Relaxed structures from a DFT study of these cases:
- a layer of atomic N on the Si-terminated IrSi(011) surface; axes b < a < c, 5.1 N atoms/nm²
- subsurface interstitial N under the Si-terminated IrSi(011) surface; axes b < a < c
- inward diffusion of N at the Si-terminated IrSi(011) surface; axes b < a < c
- outward diffusion of N at the Si-terminated IrSi(011) surface; axes b < a < c
- the transition state for diffusion of N into the Si-terminated IrSi(011) surface; axes b < a < c

They can include metastable forms, forms that only their symmetry keeps from distorting, and reference structures, such as a clean host or a free molecule. Many lattices were held, and may come from another functional. Learned potentials proposed many of the starting structures, and made any amorphous part.

A slab (32 Ir, 4 N and 32 Si atoms), relaxed in rev-vdW-DF2 with the first 20 atoms held:
68
Lattice="9.0045 0 0 -2.1388 8.7468 0 0 0 24.1" pbc="T T F"
Si 1.628 0.965 5.5
Si 7.384 2.563 5.5
Si 5.061 5.339 5.5
Si 1.812 6.936 5.5
Ir 3.87 0.513 6.288
Ir 8.356 0.492 6.288
Ir 2.784 4.865 6.288
Ir 7.303 4.887 6.288
Ir 0.675 2.987 6.55
Ir 5.194 3.008 6.55
Ir -0.377 7.381 6.55
Ir 4.108 7.36 6.55
Si 6.166 0.937 7.338
Si 2.918 2.535 7.338
Si 0.594 5.311 7.338
Si 6.351 6.908 7.338
Si 2.835 0.018 8.418
Si 8.591 1.615 8.418
Si 6.268 4.391 8.418
Si 3.02 5.989 8.418
Ir -0.487 3.925 9.242
Ir 4.007 3.914 9.242
Ir -1.565 8.288 9.242
Ir 2.946 8.299 9.242
Ir 1.893 2.036 9.461
Ir 6.407 2.051 9.46
Ir 0.835 6.424 9.46
Ir 5.326 6.41 9.461
Si 4.133 1.585 10.242
Si 1.806 4.356 10.242
Si -1.438 5.958 10.242
Si 5.239 8.729 10.242
Si 0.775 0.68 11.336
Si 7.459 3.459 11.336
Si 4.208 5.053 11.336
Si 1.887 7.832 11.336
Ir 0.727 2.999 12.134
Ir 5.194 2.955 12.134
Ir -0.378 7.328 12.134
Ir 4.16 7.373 12.134
Ir 3.053 1.11 12.366
Ir 7.582 1.144 12.366
Ir 2.01 5.518 12.367
Ir 6.486 5.484 12.366
Si 5.304 0.653 13.157
Si 2.989 3.439 13.157
Si -0.267 5.027 13.157
Si 6.422 7.813 13.157
Si -0.391 2.554 14.198
Si 5.362 4.146 14.198
Si 3.042 6.928 14.198
Si -0.21 8.52 14.198
Ir 6.298 2.024 14.988
Ir 1.892 2.149 14.987
Ir 0.726 6.398 14.987
Ir 5.325 6.522 14.987
Ir 4.209 0.167 15.199
Ir 8.773 0.245 15.199
Ir 7.642 4.54 15.198
Ir 3.201 4.619 15.199
Si 4.335 2.791 16.156
Si 0.681 3.874 16.155
Si -1.237 7.164 16.156
Si 4.115 8.247 16.155
N 7.239 0.888 16.461
N 3.219 1.505 16.461
N 1.667 5.262 16.461
N 6.652 5.878 16.46

A slab (32 Ir, 4 N and 32 Si atoms), relaxed in rev-vdW-DF2 with the first 20 atoms held:
68
Lattice="9.0045 0 0 -2.1388 8.7468 0 0 0 24.1" pbc="T T F"
Si 1.628 0.965 5.5
Si 7.384 2.563 5.5
Si 5.061 5.339 5.5
Si 1.812 6.936 5.5
Ir 3.87 0.513 6.288
Ir 8.356 0.492 6.288
Ir 2.784 4.865 6.288
Ir 7.303 4.887 6.288
Ir 0.675 2.987 6.55
Ir 5.194 3.008 6.55
Ir -0.377 7.381 6.55
Ir 4.108 7.36 6.55
Si 6.166 0.937 7.338
Si 2.918 2.535 7.338
Si 0.594 5.311 7.338
Si 6.351 6.908 7.338
Si 2.835 0.018 8.418
Si 8.591 1.615 8.418
Si 6.268 4.391 8.418
Si 3.02 5.989 8.418
Ir -0.49 3.923 9.219
Ir 3.998 3.905 9.217
Ir -1.568 8.286 9.249
Ir 2.94 8.301 9.256
Ir 5.32 6.409 9.43
Ir 1.885 2.03 9.453
Ir 6.402 2.049 9.462
Ir 0.832 6.424 9.475
Si 1.801 4.33 10.216
Si 5.249 8.732 10.232
Si 4.115 1.578 10.281
Si -1.451 5.945 10.278
Si 7.49 3.425 11.332
Si 4.235 5.058 11.308
Si 0.84 0.646 11.359
Si 1.891 7.856 11.362
Ir 5.151 2.987 12.079
Ir 4.189 7.36 12.063
Ir 0.765 2.946 12.179
Ir -0.353 7.321 12.207
Ir 2.022 5.505 12.291
Ir 7.57 1.13 12.365
Ir 6.569 5.412 12.408
Ir 3.115 1.087 12.464
Si -0.201 4.969 13.131
Si 6.432 7.801 13.18
Si 5.38 0.735 13.297
Si 3.014 3.507 13.258
Si 3.062 6.877 14.089
Si -0.335 2.35 14.24
Si 5.465 3.921 14.253
Si -0.136 8.447 14.307
Ir 5.387 6.312 14.868
Ir 1.966 2.133 14.994
Ir 0.798 6.256 14.968
Ir 7.683 4.396 15.138
Ir 4.227 0.081 15.264
Ir 8.795 0.107 15.338
Ir 6.484 1.873 15.377
Ir 3.35 4.623 15.549
Si -1.393 6.732 15.828
Si 0.738 3.822 16.101
Si 4.41 2.658 16.303
N 7.113 0.262 16.426
Si 3.802 7.733 16.386
N 3.211 1.423 16.5
N 1.632 5.192 16.623
N 4.294 6.089 16.667

A slab (32 Ir, 4 N and 32 Si atoms), relaxed in rev-vdW-DF2 with the first 20 atoms held:
68
Lattice="9.0045 0 0 -2.1388 8.7468 0 0 0 24.1" pbc="T T F"
Si 1.628 0.965 5.5
Si 7.384 2.563 5.5
Si 5.061 5.339 5.5
Si 1.812 6.936 5.5
Ir 3.87 0.513 6.288
Ir 8.356 0.492 6.288
Ir 2.784 4.865 6.288
Ir 7.303 4.887 6.288
Ir 0.675 2.987 6.55
Ir 5.194 3.008 6.55
Ir -0.377 7.381 6.55
Ir 4.108 7.36 6.55
Si 6.166 0.937 7.338
Si 2.918 2.535 7.338
Si 0.594 5.311 7.338
Si 6.351 6.908 7.338
Si 2.835 0.018 8.418
Si 8.591 1.615 8.418
Si 6.268 4.391 8.418
Si 3.02 5.989 8.418
Ir -0.458 3.927 9.191
Ir 3.999 3.919 9.244
Ir 2.953 8.306 9.242
Ir -1.562 8.299 9.271
Ir 6.4 2.07 9.418
Ir 1.898 2.037 9.484
Ir 0.861 6.438 9.471
Ir 5.335 6.411 9.499
Si 4.127 1.56 10.229
Si -1.385 5.963 10.183
Si 7.364 0.013 10.27
Si 1.794 4.352 10.261
Si 7.47 3.43 11.287
Si 4.158 5.111 11.331
Si 0.794 0.695 11.358
Si 1.898 7.869 11.357
Ir 5.141 2.984 11.958
Ir 0.692 2.998 12.184
Ir 6.472 5.482 12.183
Ir -0.373 7.342 12.159
Ir 4.137 7.394 12.196
Ir 3.053 1.129 12.395
Ir 7.568 1.138 12.421
Ir 2.011 5.523 12.385
Si -0.336 5.004 13.107
Si 6.433 7.799 13.123
Si 2.999 3.471 13.184
Si 5.339 0.832 13.281
Si 5.492 3.87 14.134
Si 2.87 7.115 14.185
Si -0.38 2.444 14.272
Si -0.265 8.556 14.252
Ir 5.567 6.226 14.728
Ir 0.628 6.388 14.851
Ir 1.903 2.199 15.006
Ir 4.039 0.322 15.213
Ir 7.635 4.438 15.2
Ir 8.661 0.159 15.267
Ir 3.325 4.61 15.293
Ir 6.432 1.962 15.4
N 3.852 6.572 15.64
Si -1.469 6.813 15.879
Si 0.717 3.919 16.078
N 6.931 0.244 16.263
Si 4.348 2.768 16.274
N 1.641 5.316 16.407
N 3.096 1.593 16.589
Si 3.446 7.977 16.699

A slab (32 Ir, 4 N and 32 Si atoms), relaxed in rev-vdW-DF2 with the first 20 atoms held:
68
Lattice="9.0045 0 0 -2.1388 8.7468 0 0 0 24.1" pbc="T T F"
Si 1.628 0.965 5.5
Si 7.384 2.563 5.5
Si 5.061 5.339 5.5
Si 1.812 6.936 5.5
Ir 3.87 0.513 6.288
Ir 8.356 0.492 6.288
Ir 2.784 4.865 6.288
Ir 7.303 4.887 6.288
Ir 0.675 2.987 6.55
Ir 5.194 3.008 6.55
Ir -0.377 7.381 6.55
Ir 4.108 7.36 6.55
Si 6.166 0.937 7.338
Si 2.918 2.535 7.338
Si 0.594 5.311 7.338
Si 6.351 6.908 7.338
Si 2.835 0.018 8.418
Si 8.591 1.615 8.418
Si 6.268 4.391 8.418
Si 3.02 5.989 8.418
Ir -0.489 3.929 9.24
Ir 4.007 3.907 9.239
Ir -1.565 8.28 9.238
Ir 2.945 8.303 9.239
Ir 1.895 2.025 9.449
Ir 5.328 6.398 9.448
Ir 6.398 2.057 9.46
Ir 0.826 6.43 9.46
Si 1.812 4.349 10.211
Si 5.246 8.721 10.207
Si 4.122 1.588 10.278
Si -1.45 5.962 10.279
Si 7.423 3.465 11.33
Si 1.848 7.837 11.327
Si 0.786 0.65 11.353
Si 4.219 5.024 11.354
Ir 4.119 7.381 12.047
Ir 0.688 3.006 12.054
Ir 5.197 2.955 12.185
Ir -0.376 7.329 12.186
Ir 7.586 1.121 12.302
Ir 2.016 5.495 12.307
Ir 3.049 1.106 12.413
Ir 6.481 5.481 12.416
Si 5.329 0.634 13.108
Si -0.241 5.009 13.113
Si 2.937 3.428 13.213
Si 6.365 7.8 13.215
Si -0.307 2.462 14.186
Si 3.135 6.837 14.185
Si 5.403 4.113 14.323
Si -0.173 8.484 14.323
Ir 6.371 1.949 14.93
Ir 0.804 6.324 14.942
Ir 4.242 0.116 15.126
Ir 1.898 2.064 15.094
Ir 7.677 4.491 15.129
Ir 5.332 6.436 15.109
Ir 8.794 0.168 15.288
Ir 3.226 4.543 15.289
Si 4.169 2.429 15.857
Si -1.398 6.805 15.868
Si 0.641 3.762 16.209
Si 4.072 8.142 16.21
N 7.203 0.835 16.404
N 1.637 5.196 16.405
N 5.746 3.176 18.617
N 6.696 3.728 18.794

A slab (32 Ir, 4 N and 32 Si atoms), relaxed in rev-vdW-DF2 with the first 20 atoms held:
68
Lattice="9.0045 0 0 -2.1388 8.7468 0 0 0 24.1" pbc="T T F"
Si 1.628 0.965 5.5
Si 7.384 2.563 5.5
Si 5.061 5.339 5.5
Si 1.812 6.936 5.5
Ir 3.87 0.513 6.288
Ir 8.356 0.492 6.288
Ir 2.784 4.865 6.288
Ir 7.303 4.887 6.288
Ir 0.675 2.987 6.55
Ir 5.194 3.008 6.55
Ir -0.377 7.381 6.55
Ir 4.108 7.36 6.55
Si 6.166 0.937 7.338
Si 2.918 2.535 7.338
Si 0.594 5.311 7.338
Si 6.351 6.908 7.338
Si 2.835 0.018 8.418
Si 8.591 1.615 8.418
Si 6.268 4.391 8.418
Si 3.02 5.989 8.418
Ir -0.474 3.933 9.232
Ir -1.564 8.277 9.237
Ir 2.942 8.308 9.212
Ir 4.021 3.909 9.278
Ir 0.833 6.44 9.434
Ir 1.907 2.03 9.5
Ir 6.418 2.057 9.456
Ir 5.315 6.407 9.485
Si 4.153 1.582 10.228
Si 1.806 4.378 10.244
Si -1.438 5.962 10.243
Si 5.216 8.704 10.223
Si 0.737 0.691 11.32
Si 7.419 3.493 11.311
Si 1.884 7.827 11.317
Si 4.184 5.099 11.359
Ir 0.659 3.041 12.09
Ir 5.164 2.996 12.098
Ir -0.387 7.352 12.099
Ir 7.569 1.132 12.279
Ir 2.988 1.155 12.32
Ir 2.023 5.508 12.344
Ir 4.084 7.393 12.274
Ir 6.447 5.528 12.362
Si 5.282 0.702 13.027
Si -0.263 5.071 13.081
Si 2.954 3.484 13.215
Si 6.373 7.825 13.199
Si -0.412 2.567 14.162
Si 5.311 4.182 14.244
Si -0.32 8.565 14.184
Si 2.99 7.1 14.468
Ir 6.31 2.1 14.723
Ir 3.924 0.488 14.919
Ir 0.724 6.409 14.872
Ir 1.79 2.237 14.97
Ir 5.395 6.434 15.05
Ir 7.588 4.596 15.076
Ir 8.755 0.251 15.234
Ir 3.203 4.594 15.349
Si -1.431 6.918 15.844
N 3.872 7.31 16.032
Si 4.058 2.496 16.137
Si 0.507 3.825 16.187
N 7.241 1.156 16.32
N 1.534 5.227 16.334
Si 5.823 0.223 16.497
N 4.377 0.995 17.064

A slab (32 Ir, 4 N and 32 Si atoms), relaxed in rev-vdW-DF2 with the first 20 atoms held:
68
Lattice="9.0045 0 0 -2.1388 8.7468 0 0 0 24.1" pbc="T T F"
Si 1.628 0.965 5.5
Si 7.384 2.563 5.5
Si 5.061 5.339 5.5
Si 1.812 6.936 5.5
Ir 3.87 0.513 6.288
Ir 8.356 0.492 6.288
Ir 2.784 4.865 6.288
Ir 7.303 4.887 6.288
Ir 0.675 2.987 6.55
Ir 5.194 3.008 6.55
Ir -0.377 7.381 6.55
Ir 4.108 7.36 6.55
Si 6.166 0.937 7.338
Si 2.918 2.535 7.338
Si 0.594 5.311 7.338
Si 6.351 6.908 7.338
Si 2.835 0.018 8.418
Si 8.591 1.615 8.418
Si 6.268 4.391 8.418
Si 3.02 5.989 8.418
Ir -0.461 3.932 9.197
Ir 3.997 3.916 9.238
Ir -1.574 8.297 9.244
Ir 2.956 8.303 9.235
Ir 6.405 2.067 9.432
Ir 1.899 2.028 9.481
Ir 0.852 6.446 9.451
Ir 5.334 6.404 9.512
Si 4.134 1.56 10.243
Si -1.382 5.97 10.206
Si 1.796 4.357 10.259
Si 5.228 8.745 10.265
Si 7.471 3.442 11.301
Si 4.175 5.096 11.335
Si 0.803 0.673 11.351
Si 1.918 7.833 11.355
Ir 5.159 2.998 12.002
Ir -0.373 7.36 12.148
Ir 0.689 2.988 12.159
Ir 6.489 5.496 12.223
Ir 4.141 7.376 12.241
Ir 3.104 1.095 12.385
Ir 7.59 1.124 12.388
Ir 2.021 5.482 12.38
Si 5.368 0.772 13.248
Si 3.003 3.434 13.172
Si -0.311 5.011 13.156
Si 6.44 7.795 13.188
Si 5.581 3.873 14.177
Si -0.318 2.392 14.294
Si 2.964 6.96 14.262
Si -0.192 8.47 14.291
Ir 5.609 6.172 14.831
Ir 1.966 2.074 14.952
Ir 0.753 6.292 14.96
Ir 4.106 0.222 15.187
Ir 8.764 0.127 15.343
Ir 6.494 1.852 15.315
Ir 7.72 4.376 15.266
Ir 3.32 4.511 15.341
Si 0.984 4.016 15.831
N 3.878 6.445 15.814
Si -1.369 6.771 15.892
Si 4.248 2.475 15.985
N 7.023 0.2 16.279
Si 3.492 7.967 16.682
N 2.068 4.881 19.033
N 2.821 5.633 19.356

A slab (32 Ir, 4 N and 32 Si atoms), relaxed in rev-vdW-DF2 with the first 20 atoms held:
68
Lattice="9.0045 0 0 -2.1388 8.7468 0 0 0 24.1" pbc="T T F"
Si 1.628 0.965 5.5
Si 7.384 2.563 5.5
Si 5.061 5.339 5.5
Si 1.812 6.936 5.5
Ir 3.87 0.513 6.288
Ir 8.356 0.492 6.288
Ir 2.784 4.865 6.288
Ir 7.303 4.887 6.288
Ir 0.675 2.987 6.55
Ir 5.194 3.008 6.55
Ir -0.377 7.381 6.55
Ir 4.108 7.36 6.55
Si 6.166 0.937 7.338
Si 2.918 2.535 7.338
Si 0.594 5.311 7.338
Si 6.351 6.908 7.338
Si 2.835 0.018 8.418
Si 8.591 1.615 8.418
Si 6.268 4.391 8.418
Si 3.02 5.989 8.418
Ir -0.494 3.921 9.249
Ir 4 3.915 9.215
Ir -1.573 8.292 9.235
Ir 2.965 8.299 9.208
Ir 5.336 6.403 9.434
Ir 1.902 2.019 9.501
Ir 6.409 2.066 9.473
Ir 0.819 6.42 9.461
Si 1.803 4.337 10.236
Si 5.258 8.737 10.233
Si 4.169 1.604 10.251
Si 7.533 5.936 10.312
Si 4.286 4.992 11.331
Si 1.87 7.811 11.284
Si 0.801 0.649 11.36
Si 7.492 3.443 11.369
Ir 4.138 7.352 11.991
Ir -0.37 7.316 12.133
Ir 0.735 2.96 12.24
Ir 3.111 1.077 12.317
Ir 5.23 2.955 12.267
Ir 2.048 5.47 12.331
Ir 7.624 1.081 12.384
Ir 6.555 5.441 12.521
Si 5.343 0.59 13.109
Si -0.167 5.027 13.206
Si 3.014 3.455 13.268
Si 6.407 7.792 13.27
Si 3.19 6.77 14.121
Si -0.096 8.312 14.248
Si -0.427 2.526 14.3
Si 5.414 4.069 14.364
Ir 2.19 1.884 14.876
Ir 6.31 1.841 14.983
Ir 0.916 6.186 15.092
Ir 5.445 6.381 15.069
Ir 2.105 8.735 15.113
Ir 7.594 4.559 15.17
Ir 8.907 0.152 15.452
Ir 3.374 4.65 15.658
N 0.502 2.151 15.896
Si 4.185 2.369 15.976
Si -1.295 6.812 16.032
Si 3.891 7.868 16.314
N 7.105 0.505 16.353
N 1.509 4.773 16.388
Si 0.156 3.717 16.655
N 4.223 6.199 16.784

A slab (32 Ir, 4 N and 32 Si atoms), relaxed in rev-vdW-DF2 with the first 20 atoms held:
68
Lattice="9.0045 0 0 -2.1388 8.7468 0 0 0 24.1" pbc="T T F"
Si 1.628 0.965 5.5
Si 7.384 2.563 5.5
Si 5.061 5.339 5.5
Si 1.812 6.936 5.5
Ir 3.87 0.513 6.288
Ir 8.356 0.492 6.288
Ir 2.784 4.865 6.288
Ir 7.303 4.887 6.288
Ir 0.675 2.987 6.55
Ir 5.194 3.008 6.55
Ir -0.377 7.381 6.55
Ir 4.108 7.36 6.55
Si 6.166 0.937 7.338
Si 2.918 2.535 7.338
Si 0.594 5.311 7.338
Si 6.351 6.908 7.338
Si 2.835 0.018 8.418
Si 8.591 1.615 8.418
Si 6.268 4.391 8.418
Si 3.02 5.989 8.418
Ir 4.011 3.906 9.244
Ir -1.576 8.277 9.223
Ir 2.946 8.305 9.233
Ir -0.491 3.919 9.252
Ir 1.898 2.023 9.444
Ir 5.319 6.401 9.426
Ir 6.397 2.061 9.492
Ir 0.829 6.416 9.469
Si 1.823 4.349 10.194
Si 5.246 8.714 10.212
Si 4.127 1.592 10.284
Si 7.528 5.94 10.293
Si 0.768 0.667 11.33
Si 1.864 7.816 11.309
Si 7.41 3.472 11.35
Si 4.28 5.02 11.35
Ir 0.7 3.016 12.002
Ir 4.143 7.358 12.032
Ir -0.415 7.353 12.089
Ir 7.58 1.12 12.32
Ir 5.184 2.973 12.295
Ir 2.01 5.524 12.31
Ir 3.055 1.052 12.382
Ir 6.555 5.451 12.491
Si 5.324 0.594 13.134
Si 2.904 3.393 13.075
Si -0.162 5.036 13.207
Si 6.382 7.798 13.256
Si -0.231 2.359 14.152
Si 3.196 6.707 14.173
Si -0.102 8.184 14.292
Si 5.53 4.119 14.406
N 3.007 3.3 14.803
Ir 6.324 1.905 14.934
Ir 5.495 6.355 15.12
Ir 2.097 8.745 15.118
Ir 7.808 4.363 15.202
Ir 1.007 6.112 15.216
Ir 1.802 1.659 15.318
Ir 8.852 0.034 15.445
Si 4.092 2.402 15.908
Ir 3.478 4.921 16.025
Si -1.269 6.696 15.979
N 7.179 0.602 16.333
Si 0.609 3.44 16.384
Si 3.922 8.021 16.364
N 1.613 4.837 16.682
N 4.338 6.442 16.952

A slab (32 Ir, 4 N and 32 Si atoms), relaxed in rev-vdW-DF2 with the first 20 atoms held:
68
Lattice="9.0045 0 0 -2.1388 8.7468 0 0 0 24.1" pbc="T T F"
Si 1.628 0.965 5.5
Si 7.384 2.563 5.5
Si 5.061 5.339 5.5
Si 1.812 6.936 5.5
Ir 3.87 0.513 6.288
Ir 8.356 0.492 6.288
Ir 2.784 4.865 6.288
Ir 7.303 4.887 6.288
Ir 0.675 2.987 6.55
Ir 5.194 3.008 6.55
Ir -0.377 7.381 6.55
Ir 4.108 7.36 6.55
Si 6.166 0.937 7.338
Si 2.918 2.535 7.338
Si 0.594 5.311 7.338
Si 6.351 6.908 7.338
Si 2.835 0.018 8.418
Si 8.591 1.615 8.418
Si 6.268 4.391 8.418
Si 3.02 5.989 8.418
Ir -0.483 3.937 9.218
Ir 4.008 3.909 9.23
Ir -1.572 8.3 9.259
Ir 2.945 8.297 9.254
Ir 6.408 2.059 9.38
Ir 1.902 2.019 9.47
Ir 0.835 6.434 9.496
Ir 5.326 6.429 9.457
Si 4.123 1.54 10.209
Si 1.802 4.335 10.187
Si 7.374 0.02 10.283
Si -1.445 5.977 10.297
Si 7.486 3.455 11.312
Si 4.249 5.104 11.319
Si 0.8 0.618 11.396
Si 1.896 7.843 11.377
Ir 5.206 2.939 11.851
Ir 0.719 2.984 12.114
Ir 4.158 7.382 12.167
Ir 2.008 5.528 12.273
Ir -0.355 7.325 12.29
Ir 3.063 1.097 12.411
Ir 7.623 1.12 12.423
Ir 6.52 5.468 12.449
Si 2.987 3.429 12.974
Si 5.383 0.785 13.223
Si -0.204 4.987 13.154
Si 6.392 7.802 13.309
Si 5.573 3.926 14.073
Si 3.013 6.79 14.196
Si -0.155 2.424 14.301
Si -0.174 8.54 14.403
N 3.862 3.684 14.475
Ir 0.715 6.341 14.997
Ir 5.316 6.312 15.083
Ir 4.206 0.159 15.16
Ir 7.67 4.452 15.156
Ir 6.521 1.924 15.251
Ir 8.777 0.141 15.449
Ir 1.799 2.016 15.628
Si 4.176 2.499 15.85
Si -1.468 6.76 15.907
Ir 3.142 4.851 15.962
Si 0.603 3.878 16.355
Si 3.755 7.914 16.405
N 7.086 0.421 16.461
N 1.388 5.389 16.762
N 4.167 6.29 16.906

A slab (32 Ir, 4 N and 32 Si atoms), relaxed in rev-vdW-DF2 with the first 20 atoms held:
68
Lattice="9.0045 0 0 -2.1388 8.7468 0 0 0 24.1" pbc="T T F"
Si 1.628 0.965 5.5
Si 7.384 2.563 5.5
Si 5.061 5.339 5.5
Si 1.812 6.936 5.5
Ir 3.87 0.513 6.288
Ir 8.356 0.492 6.288
Ir 2.784 4.865 6.288
Ir 7.303 4.887 6.288
Ir 0.675 2.987 6.55
Ir 5.194 3.008 6.55
Ir -0.377 7.381 6.55
Ir 4.108 7.36 6.55
Si 6.166 0.937 7.338
Si 2.918 2.535 7.338
Si 0.594 5.311 7.338
Si 6.351 6.908 7.338
Si 2.835 0.018 8.418
Si 8.591 1.615 8.418
Si 6.268 4.391 8.418
Si 3.02 5.989 8.418
Ir -0.493 3.926 9.208
Ir 3.995 3.898 9.183
Ir 2.945 8.317 9.233
Ir -1.535 8.263 9.304
Ir 5.32 6.4 9.434
Ir 1.869 2.05 9.464
Ir 6.39 2.058 9.463
Ir 0.852 6.411 9.457
Si 7.406 0.009 10.235
Si -1.439 5.926 10.219
Si 4.1 1.599 10.312
Si 1.813 4.343 10.256
Si 7.453 3.409 11.295
Si 4.207 4.978 11.309
Si 1.872 7.861 11.311
Si 0.821 0.755 11.367
Ir -0.464 7.383 11.995
Ir 4.146 7.395 11.969
Ir 0.693 3.035 12.219
Ir 5.192 2.963 12.204
Ir 6.454 5.474 12.295
Ir 7.631 1.101 12.415
Ir 2.082 5.489 12.36
Ir 3.144 1.045 12.515
Si 5.413 0.623 13.216
Si 6.375 7.722 13.242
Si -0.571 4.73 13.337
Si 3.007 3.448 13.383
N 0.418 6.152 13.483
Si 3.363 6.706 14.112
Si -0.182 2.267 14.345
Si -0.048 8.32 14.314
Si 5.604 3.85 14.37
Ir 2.116 1.931 15.135
Ir 5.612 6.112 15.133
Ir 6.528 1.682 15.244
Ir 2.178 8.651 15.18
Ir 6.802 8.714 15.376
Ir 7.798 4.226 15.495
Ir 0.933 6.131 15.451
Ir 3.489 4.495 15.679
Si 4.328 2.252 16.062
Si -1.247 6.641 16.108
N 7.225 0.192 16.418
Si 0.857 3.456 16.377
Si 3.904 7.66 16.377
N 1.757 4.887 16.763
N 4.352 6.019 16.774

A slab (32 Ir, 4 N and 32 Si atoms), relaxed in rev-vdW-DF2 with the first 20 atoms held:
68
Lattice="9.0045 0 0 -2.1388 8.7468 0 0 0 24.1" pbc="T T F"
Si 1.628 0.965 5.5
Si 7.384 2.563 5.5
Si 5.061 5.339 5.5
Si 1.812 6.936 5.5
Ir 3.87 0.513 6.288
Ir 8.356 0.492 6.288
Ir 2.784 4.865 6.288
Ir 7.303 4.887 6.288
Ir 0.675 2.987 6.55
Ir 5.194 3.008 6.55
Ir -0.377 7.381 6.55
Ir 4.108 7.36 6.55
Si 6.166 0.937 7.338
Si 2.918 2.535 7.338
Si 0.594 5.311 7.338
Si 6.351 6.908 7.338
Si 2.835 0.018 8.418
Si 8.591 1.615 8.418
Si 6.268 4.391 8.418
Si 3.02 5.989 8.418
Ir -1.598 8.279 9.101
Ir -0.478 3.94 9.178
Ir 4 3.91 9.291
Ir 2.91 8.307 9.284
Ir 6.426 2.044 9.434
Ir 1.844 2.056 9.371
Ir 5.319 6.398 9.505
Ir 0.816 6.456 9.458
Si 4.171 1.574 10.326
Si 1.816 4.429 10.326
Si -1.392 5.936 10.276
Si 5.21 8.723 10.295
Si 0.785 0.062 11.341
N 1.865 1.413 11.334
Si 7.624 3.338 11.331
Si 4.331 4.973 11.406
Si 2.058 7.672 11.435
Ir 5.322 2.86 12.077
Ir 0.797 2.916 12.251
Ir 4.29 7.242 12.319
Ir 6.654 5.354 12.355
Ir -0.116 7.119 12.413
Ir 7.836 0.923 12.473
Ir 2.218 5.308 12.55
Ir 3.333 0.898 12.691
Si -0.187 4.833 13.309
Si 5.618 0.644 13.372
Si 3.213 3.311 13.411
Si 6.61 7.614 13.377
Si 5.738 3.703 14.275
Si -0.076 2.26 14.377
Si 3.142 6.858 14.356
Si 0.015 8.332 14.492
Ir 5.804 6.001 14.987
Ir 0.906 6.122 15.092
Ir 2.155 1.955 15.211
Ir 4.321 0.109 15.313
Ir 6.718 1.7 15.387
Ir 7.875 4.2 15.41
Ir 3.556 4.405 15.533
Ir 6.84 8.72 15.492
N 4.098 6.389 15.876
Si -1.201 6.577 16.067
Si 4.47 2.346 16.18
Si 0.943 3.595 16.335
N 7.243 0.107 16.455
N 1.871 5.026 16.591
Si 3.698 7.87 16.803

A slab (32 Ir, 4 N and 32 Si atoms), relaxed in rev-vdW-DF2 with the first 20 atoms held:
68
Lattice="9.0045 0 0 -2.1388 8.7468 0 0 0 24.1" pbc="T T F"
Si 1.628 0.965 5.5
Si 7.384 2.563 5.5
Si 5.061 5.339 5.5
Si 1.812 6.936 5.5
Ir 3.87 0.513 6.288
Ir 8.356 0.492 6.288
Ir 2.784 4.865 6.288
Ir 7.303 4.887 6.288
Ir 0.675 2.987 6.55
Ir 5.194 3.008 6.55
Ir -0.377 7.381 6.55
Ir 4.108 7.36 6.55
Si 6.166 0.937 7.338
Si 2.918 2.535 7.338
Si 0.594 5.311 7.338
Si 6.351 6.908 7.338
Si 2.835 0.018 8.418
Si 8.591 1.615 8.418
Si 6.268 4.391 8.418
Si 3.02 5.989 8.418
Ir -0.458 3.935 9.192
Ir 3.993 3.917 9.213
Ir -1.57 8.296 9.247
Ir 2.938 8.306 9.263
Ir 1.881 2.033 9.437
Ir 6.396 2.062 9.377
Ir 0.875 6.437 9.508
Ir 5.329 6.413 9.546
Si 4.078 1.534 10.234
Si -1.37 5.994 10.224
Si 7.372 0.022 10.302
Si 1.814 4.328 10.255
Si 7.482 3.422 11.26
Si 4.167 5.078 11.345
Si 0.876 0.641 11.362
Si 1.982 7.869 11.416
Ir 5.237 2.965 11.758
Ir 0.704 2.966 12.062
Ir 6.516 5.481 12.23
Ir -0.291 7.403 12.285
Ir 1.956 5.523 12.354
Ir 4.178 7.31 12.361
Ir 7.628 1.071 12.457
Ir 3.316 1.117 12.641
Si -0.326 4.975 13.126
Si 6.484 7.758 13.245
N 3.979 2.968 13.348
Si 5.499 0.622 13.439
Si 2.439 3.678 13.74
Si -0.239 2.359 14.267
Si 5.36 3.698 14.286
Si 2.899 6.924 14.348
Si -0.188 8.473 14.442
Ir 5.504 6.047 14.817
Ir 0.656 6.243 14.993
Ir 7.631 4.304 15.159
Ir 4.092 0.206 15.34
Ir 6.489 1.817 15.348
Ir 8.746 0.065 15.402
Ir 1.859 2.049 15.402
Ir 3.216 4.562 15.82
N 3.866 6.482 15.875
Si -1.502 6.649 15.906
Si 4.202 2.431 16.231
Si 0.569 3.759 16.329
N 7.041 0.207 16.403
N 1.444 5.214 16.678
Si 3.516 7.979 16.786
